Calculated properties

CdZn4S2Te3 (Cm) | PET-OMAD-S (machine-learned potential) | shear modulus (VRH average) 23.47 GPa | Hill-averaged Young's modulus 61.60 GPa | Poisson's ratio ν_H in the Hill approximation 0.312 | polycrystalline P-wave velocity 3.990 km/s | shear sound speed (polycrystalline) 2.085 km/s | Debye temperature from elastic constants 236.7 K
CaS2 (Pa-3) | r2SCAN+D3(BJ) | ρ_calc 2.404 g/cm³ | mean nearest-neighbour distance 2.338 Å | cell parameter a 6.603 Å | minimum distance from Ca to any other atom 2.829 Å
SnInAl2Cu2Sc2 (Cmmm), +2.25% biaxial strain in the (100) plane, other dimensions held | PET-MAD-S 1.6 (machine-learned potential) | strain energy E_s 10.21 meV/atom | half-trace of the in-plane stress tensor (compression negative) 3.875 GPa
AuK2Rb2Br2Cl (P2/m) | hybrid DFT (HSE06) | computed smallest valence-to-conduction band gap at the same k-point 3.732 eV
BeS (P4_2/mnm) | DFT (PBEsol) | volume per atom 15 A^3/atom
CuFeBr2I2 (C2) | r2SCAN+rVV10 (remark: doubtful) | reciprocal of the direction-averaged inverse hole effective mass 1.714 m0
GaNiSi2O6 (R3), R3 order with 23% unlike pairs | DFT (r2SCAN) | ρ_calc 4.591 g/cm³ | mean nearest-neighbour distance 1.790 Å | cell parameter a 4.787 Å | unit-cell parameter c 30.68 Å
IrNi3Ge2Si2 (Pm) | PET-OMat-S (machine-learned potential) | compression modulus 157 GPa
LaCeCu2Ge2 (P-6m2), on the lattice of LaCeCu2Si2 | hybrid DFT (HSE06) | magnetization M 0.2 Bohr magnetons per atom
ScNb2O6 (P21), +2% uniaxial strain along [100], other dimensions held | DFT (r2SCAN) | D(E) averaged from about 0.4 eV below to about 0.4 eV above E_F 0.387 states/eV per atom | strain energy E_s 4.050 meV/atom | σ (uniaxial, tension positive) 5.951 GPa
Pt5Co4 (I4/mmm) | PET-OMat-S (machine-learned potential) | compression modulus 180 GPa
Ba2ZnAl (Imm2) | DFT-LDA | mean magnitude of the group velocity on the Fermi surface 3.488 10⁵ m/s
GeSe3 (P2_1/m), -0.8% biaxial strain in the (001) plane | r2SCAN+rVV10 | cell parameter a 5.599 Å | cell length b 3.882 Å | unit-cell parameter c 9.373 Å | ρ_calc 5.257 g/cm³ | mean nearest-neighbour distance 2.402 Å | minimum first-shell coordination distance d_min of Ge 2.603 Å; vs measured: unstrained GeSe3 (amorphous): density 4.355 g/cm³ (293 K)
Zr3GeO8 (I-42m), at 1.5 GPa | TASK | average electron effective mass 1.34 m0
YLaRb2O4 (P2/m) | vdW-DF-cx | average electron effective mass 0.62 m0
KLuO2 (P63/mmc), at 10 GPa | OFR2 | volume per atom 14 A^3/atom